{"formula": "bare a-Al2O3", "case": "surface Al atom (bonded to 3 O, and to Cl of the adsorbate; 0.2 Å below the adsorbate-free surface's top heavy atom) beside reacted HfCl4 (split into Cl3Hf (on Al and O) and Cl (on Al)), surface coverage 0.90 nm⁻²", "xc": "HSE06 ΔSCF on r2SCAN+rVV10 geometries", "remark": "its lab check passed, but had no case like this; one small patch, and a learned potential made the glass; its calibration, in a metal, may not carry over; other products may be lower", "BE(Al 2p3/2) relative to E_vac of the surface prior to adsorption (single-line experimental calibration) [eV]": 80.55}
{"formula": "electron-impact ion-pair formation from gas-phase GaCl2(OH2) giving GaCl(OH2)⁺ and Cl⁻", "xc": "ωB97M-V//ωB97X-D3(BJ)", "remark": "not checked against measurements", "thermochemical threshold at 0 K [eV]": 7.35}
{"formula": "CF3COOH adsorbed on amorphous SiO2 with 4.1 OH per nm²", "case": "coverage 0.69 per nm², intact", "xc": "RPBE-D3//r2SCAN+rVV10", "remark": "the same calculation in r2SCAN+rVV10 missed its lab check; one small patch, and a learned potential made the glass; the surface is metastable, as it has a lower form", "adsorption energy (negative if bound) [eV]": -0.77}
{"formula": "amorphous InGaZnO_x (In/Ga/Zn molar ratio 1/3/6)", "case": "O atom (bonded to 1 Ga and 2 Zn; 2.95 Å from the defect) at interstitial H (charge -1; as H on metal; nearest metals Zn at 1.6 Å, Zn at 1.6 Å, In at 2.7 Å, Zn at 3.1 Å and Zn at 3.2 Å)", "xc": "HSE06 on r2SCAN geometries", "remark": "such values missed their lab check; a learned potential made the glass; usually not the lowest form at this charge; includes a lasting rearrangement of the glass", "electric quadrupole coupling constant C_Q of the O-17 nucleus [MHz]": 5.46}
{"formula": "interstitial C near the interface of SiO2 on 4H-SiC(1-100)", "case": "0.1 Å into the amorphous SiO2 from interface 1, bonded to 1 C + 1 O + 1 Si at charge +2, bonded to 1 C + 3 Si at charge -2", "xc": "HSE06", "remark": "one site in one model; includes a wider rearrangement of the stack; this method missed its lab check; includes rebonding", "vertical charge transition level (charge -1 to 0) above the valence-band maximum of 4H-SiC [eV]": 1.40, "reorganisation energy released in charge state 0 after vertical charge transition from -1 [eV]": 1.48, "offset ΔQ of the potential energy minima in the configuration coordinate diagram, 0/-1 [amu^½ Å]": 15.4}
{"formula": "the aqueous equilibrium [Co(H2O)6]²⁺ + F⁻ ⇌ [CoF(H2O)5]⁺ + H2O", "xc": "ωB97M-V/SMD//B3LYP-D4 with 12 explicit outer waters", "remark": "this method missed its lab check; the method's mean absolute error on like measurements is 1.8 log units", "base-10 logarithm of the binding constant K at 25 °C": 3.7, "standard molar Gibbs energy of reaction at 25 °C [kJ/mol]": -20.9}
{"formula": "polar Pca2₁ ZrO2 with cation-site fractions of 3.12% Y and 3.12% Ta", "case": "stress-free, one SQS (Zr30YTaO64), homogeneous switching, polar layers become spacers and spacers become polar", "xc": "PBEsol", "remark": "not checked against measurements; another path to the same state is lower", "transition-state energy for polarization switching, relative to the initial polar state [meV per formula unit]": 101.3}
{"formula": "bare Ru(0001)", "case": "reaction NMe2* → NMe* + CH3* (ligand's decomposition on a metal; following HNMe2 → NMe2* + H), 1.01 nm² cell", "xc": "transition-state theory on rev-vdW-DF2//r2SCAN+rVV10", "remark": "a lower path may exist", "lg(k/s⁻¹) at 100 °C": -5.3, "lg(k/s⁻¹) at 200 °C": -1.4, "lg(k/s⁻¹) at 300 °C": 1.2, "lg(k/s⁻¹) at 400 °C": 3.0}
{"formula": "aqueous acid attack by H3O⁺ on cluster-modeled low-k organosilicate (Si(OH)F2-CH3) with hydrolytic Si-C bond rupture", "case": "explicit solvation by 3 further H2O, 1 mol dm⁻³ etchant, by an associative mechanism", "xc": "ωB97M-V/C-PCM//B3LYP-D4", "remark": "this method missed its lab check; the change with temperature is unreliable; probably too high, as the hydronium must stay beside the bond", "log10(k_Eyring/s⁻¹) per bond at 80 °C with 1 mol/L etchant": -17.9, "log10(k_Eyring/s⁻¹) per bond at 160 °C with 1 mol/L etchant": -14.0}
{"formula": "CH2 adsorbed on bare Cu(111)", "case": "coverage 1.14 per nm², intact", "xc": "vdW-DF2", "shortest bond length between an C atom of the adsorbate and an Cu atom of the surface [Å]": 2.03}
{"formula": "amorphous Si3N4 with 4.3 NH2 and 4.3 NH per nm²", "case": "reaction N-H* + HfCp(NMe2)3 → N-Hf(C5H5)(NMe2)2* + HNMe2 (HfCp(NMe2)3 = (cyclopentadienyl)tris(dimethylamido)hafnium) at a full inhibitor layer of butyltrihydroxysilane (bound by Si(nBu)(OH)3 + NH2* → SiC4H11O3* + NH3; 3.4 per nm²), less one molecule per cell,, 1.16 nm² cell, gas at 10 Pa", "xc": "transition-state theory on ωB97M-V//r2SCAN+rVV10", "remark": "not checked against measurements; an unconfirmed saddle; its edge-sharing tetrahedra may be unusually reactive; one patch of a glass that a learned potential made; the reference layer relaxed to a lower form; the slab has a lower form; with estimated vibrations", "log₁₀ of the net reaction rate per surface site (s⁻¹) at 150 °C, side reactions ignored": -15.3, "log₁₀ of the net reaction rate per surface site (s⁻¹) at 250 °C, side reactions ignored": -13.2, "log₁₀ of the net reaction rate per surface site (s⁻¹) at 350 °C, side reactions ignored": -11.8}
{"formula": "PbTe", "sg": "Fm-3m", "case": "(110) surface, 16.2 Å slab, with a stepped cut in a cell of 6.54 × 9.24 Å", "xc": "r²SCAN", "remark": "may be a surface state", "ionisation potential (vacuum level minus highest occupied level) [eV]": 4.93}
{"formula": "aqueous reaction H15FSi10 (SMILES F[Si]12[SiH2][SiH]3[SiH2][SiH]([SiH2][SiH]([SiH2]3)[SiH2]1)[SiH2]2) + H2O → H17FOSi10 (SMILES O[Si]1(F)[SiH2][SiH]2[SiH2][SiH]([SiH3])[SiH2][SiH]([SiH2]2)[SiH2]1)", "case": "1 mol dm⁻³ in pure water, undissociated forms, no explicit solvent", "xc": "ωB97M-V/C-PCM//B3LYP-D4", "remark": "checked against only a few measurements", "ΔG of reaction (25 °C) [kJ/mol]": -61.3}
{"formula": "the reaction MoH2* + H* → MoH* + H2* on Si-terminated hexagonal MoSi2(10-11)", "xc": "harmonic transition-state theory on RPBE//rev-vdW-DF2", "remark": "the saddle is only one stage's, and another may be higher; DFT didn't follow the whole path", "log10 of the reverse rate coefficient in s⁻¹ per surface site at 300 °C, for unit coverages of the reacting species": 8.4}
{"formula": "Mg-substituted wurtzite BeO (4.17% cation-site substitution)", "case": "σ = 0, single SQS configuration, Be46Mg2O48", "xc": "r2SCAN+rVV10", "remark": "not checked against measurements", "longitudinal bulk acoustic wave velocity along the c axis, open circuit [km/s]": 12.38}
{"formula": "t-phase HfO2 (space group P42/nmc) with 6.25 cation% Ti", "case": "lattice-matched to the polar phase's (001) plane under -2% biaxial strain, own minimum-energy orientation, cation disorder from a single Hf30Ti2O64 SQS", "xc": "r2SCAN+rVV10", "remark": "not checked against measurements; the tetragonal cell is distorted, and is tetragonal only on average", "pseudocubic short-axis length [Å]": 4.899, "intermediate edge length of the pseudocubic cell [Å]": 5.118, "longest pseudocubic lattice parameter [Å]": 5.240}
{"formula": "gas-phase reaction OsCp2 + HF → OsCpF + CpH", "xc": "CCSD(T)//PBE0-D3(BJ)", "remark": "not checked against measurements; the saddle lies below the separated products; the barrier from the reactants' complex may be much higher", "single-step enthalpy of the transition state relative to separated reactants at 298 K [kJ/mol]": 207.2}
{"formula": "second intermediate in the aqueous cleavage of the In-O bond of In(OH)2(H2O)-OGa(OH)2(H2O) (a cluster model of an oxide of In, Ga, Zn or Sn, such as IGZO or ITO) by HF2⁻", "case": "3 further explicit waters, etchant at 1 mol/L, a path on which the metal first binds the new group; at this point: with the bond whole and a new group other than water on the metal", "xc": "ωB97M-V/SMD//B3LYP-D4", "Wiberg bond order between the central In and the leaving O": 0.33, "IAO charge on the central In atom [e]": 1.60, "IAO charge q(O) of the leaving atom [e]": -0.88}
{"formula": "reaction in water in which H2O2, acting with the F⁻ anion, oxidizes the Si–Ge bond of Si(GeH3)(OH)2-GeH3 (a molecular model of SiGe)", "case": "+3 explicit H2O, [preassociated etchant] = 1 M, stepwise oxidation", "xc": "PBE0-D3(BJ)/SMD//B3LYP-D4", "remark": "this method missed its lab check", "ΔG of the reactant complex vs. separated reactants (25 °C) [kJ/mol]": -0.6, "Gibbs free energy of the first transition state (Si-F bond formation) relative to the separated reactants at 25 °C [kJ/mol]": 35.9, "Gibbs free energy of the first intermediate (adduct) relative to the separated reactants at 25 °C [kJ/mol]": 22.5, "G_rel of intermediate 2 after bond scission and attachment of a new group to the center (25 °C, reference: separated reactants) [kJ/mol]": 1.2, "Gibbs energy of the third transition state relative to the separated reactants (Ge-O forms, O-O breaks and 2 H transfers, 25 °C) [kJ/mol]": 47.2, "ΔGPC relative to isolated reactants (T = 25 °C) [kJ/mol]": -438.5}
{"formula": "titanium trialuminide (Al3Ti)", "sg": "I4/mmm, No. 139", "case": "Co-for-Ti substitution (Co_{Ti}), D0₂₂ phase", "xc": "r2SCAN + defect scattering theory", "remark": "not checked against measurements; it's magnetic in only some functionals", "orientationally averaged specific residual resistivity (dilute limit) [μΩ cm per at.%]": 39.6, "Δρ0,a/c in the dilute limit [μΩ cm per at.%]": 36.2, "specific residual resistivity along the c axis (dilute limit) [μΩ cm per at.%]": 46.2}
{"formula": "tantalum disilicide (TaSi2)", "sg": "P6222, No. 180", "case": "Ru-for-Si substitution (Ru_{Si})", "xc": "RPBE on r2SCAN geometries", "remark": "not checked against measurements", "heat of solution of ruthenium (references: bulk Ru and bulk Si) [eV]": 1.30}
{"formula": "SiCl4* dissociation to SiCl3* + Cl* over Si-terminated TiSi(210) (lattice constants b < c < a)", "xc": "RPBE//rev-vdW-DF2", "remark": "not checked against measurements", "energy change of the surface reaction, each species adsorbed on its own [eV]": -1.22}
{"formula": "Sn on B's site beside Cl on N's site in free-standing monolayer h-BN", "xc": "rev-vdW-DF2", "remark": "the conduction band edge is a weakly bound state; such values missed their lab check", "transition level ε(+1/0) measured down from the CBM [eV]": 3.74, "transition level ε(0/−1) measured down from the CBM [eV]": 1.69}
{"formula": "reaction Al(C2H5)3* → Al(C2H5)2* + C2H5* on Al/Ni-terminated NiAl(110) precovered with 6.4 Cl per nm²", "case": "0.94 nm² of surface per periodic cell", "xc": "harmonic transition-state theory on r2SCAN+rVV10//rev-vdW-DF2", "remark": "the same calculation in rev-vdW-DF2 missed its lab check on clean surfaces' barriers; the layer rearranges into a higher form than its reference, and a lower one may exist; it may split as it lands; the search may have missed a lower arrangement of the layer; may be too fast, as any rise to the separated fragments isn't counted", "lg(k_fwd/s⁻¹) at 200 °C": 10.8, "lg(k_fwd/s⁻¹) at 300 °C": 10.9, "lg(k_fwd/s⁻¹) at 400 °C": 11.0}
{"formula": "loss of F⁻ from (SiF3)2O on gas-phase electron attachment to leave neutral SiF3OSiF2", "case": "parent molecule: hexafluorodisiloxane", "xc": "PBE0-D3(BJ)//ωB97X-D3(BJ)", "remark": "not checked against measurements", "thermochemical threshold at 0 K [eV]": 3.54}
{"formula": "the gas-phase dissociative ionization e⁻ + PhPO3H2 → Ph + PO(OH)2⁺ + 2 e⁻", "case": "parent molecule: phenylphosphonic acid", "xc": "B2GP-PLYP-D3(BJ)//ωB97X-D3(BJ)", "remark": "not checked against measurements", "thermochemical threshold at 0 K [eV]": 12.42}
{"formula": "OH-terminated m-HfO2(-111) (terminal OH: 2.3 nm⁻², bridging OH: 2.3 nm⁻²)", "case": "N atom (in C6H18HfN3O3; bonded to 2 C and Hf, and to Hf of the surface; one of 2 alike) of the adsorbed product of the step O-Hf(NMe2)3* + O3 → O-Hf(NMe2)2(NMeCH2-OOOH)* (earlier: Hf(NMe2)4 binds at O-H and loses NMe2 as HNMe2), surface coverage 0.76 nm⁻²", "xc": "HSE06 ΔSCF on r2SCAN+rVV10 geometries", "remark": "not checked against measurements; the product may have lower forms", "ΔEB(N 1s) vs. N bonded to 2 C and 1 Hf in Hf(NMe2)4(g) [eV]": 0.18}
{"formula": "loss of Cl⁺ from gas-phase RhCl(PF3)2⁺ leaving neutral Rh(PF3)2", "xc": "ωB97M-V//ωB97X-D3(BJ)", "remark": "not checked against measurements", "E_diss at 0 K [eV]": 7.76}
{"formula": "gaseous CH3N(CH3)CHO", "xc": "PBE0-D3(BJ)", "total dipole moment [D]": 4.06, "highest occupied molecular orbital (HOMO) level [eV]": -7.15, "computed HOMO–LUMO energy gap [eV]": 6.83, "zero-point energy [kJ/mol]": 269.3, "molar entropy in the standard state at 298 K [J/(mol K)]": 317}
{"formula": "SiHBr2 adsorbed on Si-terminated ZrSi2(021) (axes c < a < b)", "xc": "r2SCAN+rVV10//rev-vdW-DF2", "remark": "the same calculation in rev-vdW-DF2 missed its lab check", "E_form (ref. HBr(g), SiH4(g), H2(g)) [eV]": -2.88}
{"formula": "W", "sg": "Im-3m", "case": "in shear on (110) along [1-11], other stresses relaxed", "xc": "PBEsol", "true shear stress at a shear strain of 1.4% [GPa]": 2.28, "true shear stress at a shear strain of 3.5% [GPa]": 5.64, "true shear stress at a shear strain of 7% [GPa]": 10.7, "true shear stress at a shear strain of 10.5% [GPa]": 14.8, "true shear stress at a shear strain of 14% [GPa]": 17.6, "true shear stress at a shear strain of 17.5% [GPa]": 18.6}
{"formula": "aqueous cleavage of the Si-O bond of Si((CH2)3NH2)(OH)2-OSiH3 (a cluster model of a low-k film or a silane's monolayer) by HF with H3O⁺", "case": "associative mechanism, 3 additional explicit waters, preformed etchant complex at 1 mol/L", "xc": "PBE0-D3(BJ)/SMD//B3LYP-D4", "remark": "this method missed its lab check; in ωB97M-V/SMD it lies below a neighboring minimum, so is no barrier from that side", "G(TS2) − G(separated reactants) for H transfer at 25 °C [kJ/mol]": -10.0}